Calculations on the reaction of SiCl4 with CH3SH to form SiCl3SCH3 and HCl in the gas phase with ωB97X-D3(BJ) yield an activation entropy ΔS‡ at 298 K and 1 bar for the singlet pathway from isolated reactants of -153.3 J/(mol K) and a zero-point vibrational energy contribution to the enthalpy of activation from separated reactants along the singlet path of -2.4 kJ/mol. Calculations on the reaction of RuCl4 with N2H4 to form Ru(NH2NH)Cl3 and HCl in the gas phase with ωB97X-D3(BJ) (remark: a ground state's spin is unsure; spin-contaminated) yield an activation entropy ΔS‡ at 298 K and 1 bar for the singlet pathway from isolated reactants of -172.6 J/(mol K) and a zero-point vibrational energy contribution to the enthalpy of activation from separated reactants along the singlet path of -4.7 kJ/mol. Calculations on the gas-phase protolysis SiH2Cl2 + CH3C(O)OH → SiH2ClOC(CH3)(O) + HCl with ωB97X-D3(BJ) yield an activation entropy ΔS‡ at 298 K and 1 bar for the singlet pathway from isolated reactants of -176.6 J/(mol K) and a zero-point vibrational energy contribution to the enthalpy of activation from separated reactants along the singlet path of 4.9 kJ/mol. With ωB97X-D3(BJ), we obtain for the reaction of WH2Br3 with H2 to form WH3Br2 and HBr in the gas phase a ΔS‡(298 K, 1 bar) relative to separated reactants on the doublet surface of -119.5 J/(mol K) and a ΔZPVE from the separated reactants to the doublet TS of 9.9 kJ/mol. Calculations on the gas-phase abstraction Ru(CH3)Cp(CO)2 + NH2 → Ru(CH2)Cp(CO)2 + NH3 with ωB97X-D3(BJ) yield a ΔS‡(298 K, 1 bar) relative to separated reactants on the doublet surface of -138.2 J/(mol K) and a ΔZPVE from the separated reactants to the doublet TS of -1.9 kJ/mol. With ωB97X-D3(BJ), we obtain for the gas-phase protolysis WOF3I + HI → WOF2I2 + HF an activation entropy ΔS‡ at 298 K and 1 bar for the singlet pathway from isolated reactants of -157.9 J/(mol K) and a zero-point vibrational energy contribution to the enthalpy of activation from separated reactants along the singlet path of 0.1 kJ/mol. Calculations on the gas-phase protolysis RuHCl3 + H2 → RuH2Cl2 + HCl with ωB97X-D3(BJ) (remark: a ground state's spin is unsure) yield an activation entropy ΔS‡ at 298 K and 1 bar for the singlet pathway from isolated reactants of -104.4 J/(mol K) and a zero-point vibrational energy contribution to the enthalpy of activation from separated reactants along the singlet path of 7.1 kJ/mol. Calculations on the gas-phase abstraction Ti(CH3)Cl3 + O → Ti(CH2)Cl3 + OH with ωB97X-D3(BJ) yield an entropy of activation at 298 K and 1 bar relative to the separated reactants on the triplet path of -107.5 J/(mol K) and a zero-point energy contribution to the activation enthalpy relative to the separated reactants on the triplet pathway of -15.9 kJ/mol.